Compound & Symmetry & System & Method & Remark & Result \\
\hline
IrScY & P31m & substitutional La impurity at the Y site ($\mathrm{La_{Y}}$), substituted fraction x = 1/9 & SOGGA & - & DOS near E$_F$ (about ±0.4 eV) 1.006 states/eV per atom \\
Cu$_2$OTi$_3$ & P4$_1$32 & - & BEEF-vdW & doubtful: it includes the strain energy of another functional's geometry & E$_{form}$ -0.92 eV per atom \\
C$_5$GeSi$_6$ & C222 & neutral antisite Si on the Ge sublattice ($\mathrm{Si_{Ge}}$), 48-atom supercell & HSE06 hybrid DFT & doubtful: the cell isn't fully relaxed & calculated max. energy gap near E$_F$ 0.906 eV; calculated highest occupied to lowest unoccupied eigenvalue gap 0.906 eV \\
FeSe$_2$Tl(100) surface & C2/m & film thickness 10.3 Å & HISS & not the ground state; doubtful & ionisation energy 4.52 eV \\
SeSn$_4$Te$_3$ & Pm$\bar{3}$m & - & SevenNet-l3i5 (machine-learned potential) & - & average volume per atom 31.7 Å³ per atom \\
AlSr & Cmcm & neutral interstitial O ($\mathrm{O_{i}}$), aluminum-rich, 32 atoms/cell & r2SCAN meta-GGA & - & formation enthalpy -5.28 eV \\
CsIBrF & I4/mmm & - & r2SCAN meta-GGA & - & average volume per atom 35.9 Å³ per atom \\
RuV$_2$ & I4/mmm & substitutional Fe impurity at the Ru site ($\mathrm{Fe_{Ru}}$), substituted fraction x = 1/9 & MACE-MPA-0 (machine-learned potential) & - & ΔE$_{sub}$ 0.65 eV \\
Al$_2$MoTa$_2$W$_3$ & Pm & - & HSE06 hybrid DFT & - & E$_{form}$ -0.18 eV per atom \\
GaTi$_3$ & Pm$\bar{3}$m & - & DFT-LDA & doubtful & average electron speed at the Fermi level 2.006 10⁵ m/s \\
Rh$_2$YZn$_2$ & P4/mbm & - & r²SCAN+D3(BJ) & - & DOS near E$_F$ (about ±0.2 eV) 0.289 states/eV per atom \\
MoS$_2$Se$_2$W & C2/m & two-dimensional structure, number of layers: 1 & HSE06+BSE & - & E$_B$ of the lowest-lying direct exciton 0.523 eV; energy of the first bright exciton 1.683 eV \\
Ga$_3$LaRh & I4mm & - & DFT (PBEsol) & - & C$_{33}$ 143.2 GPa; C$_{44}$ 34.01 GPa; VRH Poisson's ratio 0.356; longitudinal wave speed c$_L$ in a polycrystal 4.178 km s⁻¹; transverse acoustic velocity v$_T$ in polycrystalline form 1.977 km s⁻¹; Debye characteristic temperature from elastic data 247.0 K \\
IrIn & C2/m & (010) surface, 4.4 Å film & HSE06 hybrid DFT & - & DOS near E$_F$ (about ±0.2 eV) 0.509 states/eV per atom \\
Fe$_4$NiPt$_3$(110) surface & P4/mmm & film thickness 5.6 Å & SOGGA & - & DOS near E$_F$ (about ±0.2 eV) 0.996 states/eV per atom; spin polarization P close to the Fermi level -56.57 %; largest local spin magnetic moment μ$_{spin}$ 3.144 μB \\
SnTi$_3$ & Pm$\bar{3}$m & substitutional Sc impurity at the Ti site ($\mathrm{Sc_{Ti}}$), substituted fraction x = 1/24 & r2SCAN meta-GGA & - & a 4.168 Å; mean dopant-site bond length (CN = 12) 2.997 Å; relative change in mean atomic volume 0.945 % \\
PdRh$_2$Ru(11$\bar{2}$0) surface & R$\bar{3}$m & film thickness 4.0 Å & HSE06 hybrid DFT & doubtful: it includes the strain energy of another functional's geometry & E$_{surf}$ 2.30 J m-2 \\
LaNi$_2$O$_5$Y & Pm & - & HSE06 hybrid DFT & - & average volume per atom 12.2 Å³ per atom \\
Cd$_3$Mg$_3$S$_4$Te$_2$ & Pm & neutral Te monovacancy ($\mathrm{V_{Te}}$) (site 1 of 2), pure-element reservoirs, 48-atom supercell & SevenNet-0 (machine-learned potential) & - & formation enthalpy 1.94 eV \\
LaIrIn2 & Cmcm & (010) surface, 10.2 Å film & r2SCAN meta-GGA & - & DOS near E$_F$ (about ±0.2 eV) 0.582 states/eV per atom \\
Au$_8$Hf$_3$In$_4$Zr$_5$ & Amm2 & - & r2SCAN meta-GGA & - & calculated density 12.46 g/cm3; average nearest-neighbour interatomic distance 2.817 Å; a 7.041 Å; cell length b 10.69 Å; c lattice constant 10.72 Å; average distance from Hf to its 14 nearest neighbors 3.200 Å \\
Co$_2$MgNb & P4/mmm & - & SevenNet-l3i5 (machine-learned potential) & - & lowest zone-center optical phonon frequency (negative if imaginary) 145.7 1/cm \\
IrNi5 & Cm & (010) surface, 5.1 Å film & PET-OMat-S (machine-learned potential) & - & E$_{surf}$ 2.44 J m-2 \\
Cu$_3$Pd$_2$Rh & P4/mmm & - & DFT (PBEsol) & doubtful & DOS near E$_F$ (about ±0.4 eV) 1.089 states/eV per atom; spin polarization P close to the Fermi level -6.26 % \\